First-principles data

## La2Ni4InP3 (space group P-4m2)
r²SCAN results
5d-projected local density of states at the Fermi level per eV per lanthanum atom: 0.42
4f-projected local density of states at the Fermi level per eV per lanthanum atom: 0.084
3d-projected local density of states at the Fermi level per eV per nickel atom: 0.53
5s-projected local density of states at the Fermi level per eV per indium atom: 0.085
5p-projected local density of states at the Fermi level per eV per indium atom: 0.28
3p-projected local density of states at the Fermi level per eV per phosphorus atom: 0.29

## HfTaFe2 (space group P4/mmm)
r²SCAN results
5d-projected local density of states at the Fermi level per eV per hafnium atom: 0.44
5d-projected local density of states at the Fermi level per eV per tantalum atom: 0.59
3d-projected local density of states at the Fermi level per eV per iron atom: 0.47

## VCrPt3 (space group C2/c)
r²SCAN results
3d-projected local density of states at the Fermi level per eV per vanadium atom: 1.07
3d-projected local density of states at the Fermi level per eV per chromium atom: 0.88
5d-projected local density of states at the Fermi level per eV per platinum atom: 0.41

## CuAuF4 (space group I4/mcm)
r²SCAN results
3d-projected local density of states at the Fermi level per eV per copper atom: 1.29
5d-projected local density of states at the Fermi level per eV per gold atom: 0.098
2p-projected local density of states at the Fermi level per eV per fluorine atom: 0.055

## SrAg3Al2 (space group Cmcm)
r²SCAN results
4d-projected local density of states at the Fermi level per eV per strontium atom: 0.57
4d-projected local density of states at the Fermi level per eV per silver atom: 0.048
3p-projected local density of states at the Fermi level per eV per aluminum atom: 0.38

## RuIr (space group Pmmn)
r²SCAN results
4d-projected local density of states at the Fermi level per eV per ruthenium atom: 0.86
5d-projected local density of states at the Fermi level per eV per iridium atom: 0.74

## Dy3PbC (space group Pm-3m)
r²SCAN results
5d-projected local density of states at the Fermi level per eV per dysprosium atom: 0.62
6s-projected local density of states at the Fermi level per eV per lead atom: 0.015
6p-projected local density of states at the Fermi level per eV per lead atom: 0.038
2p-projected local density of states at the Fermi level per eV per carbon atom: 0.069

## Sr2InAs2 (space group Cmc2_1)
r2SCAN+rVV10 results
4d-projected local density of states at the Fermi level per eV per strontium atom: 0.16
5s-projected local density of states at the Fermi level per eV per indium atom: 0.19
5p-projected local density of states at the Fermi level per eV per indium atom: 0.20
4s-projected local density of states at the Fermi level per eV per arsenic atom: 0.023
4p-projected local density of states at the Fermi level per eV per arsenic atom: 0.20

## YRh5InAs2 (space group P4/mmm)
r²SCAN results
4d-projected local density of states at the Fermi level per eV per yttrium atom: 0.12
4d-projected local density of states at the Fermi level per eV per rhodium atom: 0.79
5s-projected local density of states at the Fermi level per eV per indium atom: 0.097
5p-projected local density of states at the Fermi level per eV per indium atom: 0.057
4s-projected local density of states at the Fermi level per eV per arsenic atom: 0.013
4p-projected local density of states at the Fermi level per eV per arsenic atom: 0.17

## Mn3B4 (space group Immm)
r²SCAN results
3d-projected local density of states at the Fermi level per eV per manganese atom: 0.46
2p-projected local density of states at the Fermi level per eV per boron atom: 0.093

## Sc3Al2 (space group P4_2/mnm)
r²SCAN results
3d-projected local density of states at the Fermi level per eV per scandium atom: 0.91
3p-projected local density of states at the Fermi level per eV per aluminum atom: 0.22

## Ba2Au6SiBi (space group R-3m)
r²SCAN results
5d-projected local density of states at the Fermi level per eV per barium atom: 0.31
5d-projected local density of states at the Fermi level per eV per gold atom: 0.046
3p-projected local density of states at the Fermi level per eV per silicon atom: 0.30
6s-projected local density of states at the Fermi level per eV per bismuth atom: 0.026
6p-projected local density of states at the Fermi level per eV per bismuth atom: 0.30

## TiTaFe2 (space group P4/mmm)
r²SCAN results
3d-projected local density of states at the Fermi level per eV per titanium atom: 0.39
5d-projected local density of states at the Fermi level per eV per tantalum atom: 0.47
3d-projected local density of states at the Fermi level per eV per iron atom: 0.43

## Pt3Zn8 (space group C2/m)
r²SCAN results
5d-projected local density of states at the Fermi level per eV per platinum atom: 0.14
3d-projected local density of states at the Fermi level per eV per zinc atom: 0.006

## Pt2AuSi4 (space group R-3m)
r²SCAN results
5d-projected local density of states at the Fermi level per eV per platinum atom: 0.13
5d-projected local density of states at the Fermi level per eV per gold atom: 0.11
3p-projected local density of states at the Fermi level per eV per silicon atom: 0.22

## CuAu2Br6 (space group P2_1/c)
r2SCAN+rVV10 results
3d-projected local density of states at the Fermi level per eV per copper atom: 0.065
5d-projected local density of states at the Fermi level per eV per gold atom: 0.071
4p-projected local density of states at the Fermi level per eV per bromine atom: 0.056